When a La dopant on a Hf site paired with a La dopant on a Hf site in m-HfO₂ (charge -1, spin 1/2, about C1 symmetry, nucleus: La with 7 O at 2.20 to 2.54 Å, part of the defect, 2.54 Å from the atom with the most spin) is calculated with DD-PBE0 on HSE06 geometries (remark: this charge is never the stable one; the isotropic part lacks core polarization), the A_iso(¹³⁹La) is 23.4 MHz and the lanthanum-139 axial hyperfine parameter b (with A∥ = a + 2b) is 14.8 MHz. When Y on La's site next to a vacancy of O in hexagonal La2O3 (P-3m1) (charge -1, spin 1/2, on the O site with 6 La at a mean 2.73 Å, about C1 symmetry, nucleus: La with 7 O at 2.31 to 2.76 Å, 6.74 Å from the atom with the most spin) is calculated with PBEsol on HSE06 geometries (remark: this charge is never the stable one; the defect's images may have set the spin's place; the isotropic part lacks core polarization), the A_iso(¹³⁹La) is 17.8 MHz and the lanthanum-139 axial hyperfine parameter b (with A∥ = a + 2b) is -0.31 MHz.